Computed values

LDA gives Mg5Ag6Pb (Immm) a density of states within about 0.4 eV of the Fermi energy of 0.279 states/eV per atom.